Calculations on an In atom (with a share of the trapped electrons; neighbours O at 2.14, 2.17, 2.19 and 2.54 Å; nearest metal Ga at 2.62 Å; 1.91 Å from the defect) at an O vacancy (charge 0; the missing O was bonded to 2 In and 1 Ga; nearest metals Ga at 1.9 Å, In at 1.9 Å, In at 2.4 Å, Zn at 3.3 Å and Zn at 3.4 Å) in a-InGaZnO4 at a low density of 4.75 g/cm³ with LAK ΔSCF on r²SCAN geometries (remark: not checked against measurements; a learned potential made the glass; the structure isn't a minimum in HSE06) yield an In 3d core-level shift (CLS) from the mean In binding energy in the pristine film of 0.14 eV.